Sc<sub>2</sub>NiAl<sub>8</sub> (space group #123), neutral Ni antisite on the Sc site (NiSc), 44-atom simulation cell by TASK → density of states within about 0.4 eV of the Fermi energy 0.275 states/eV per atom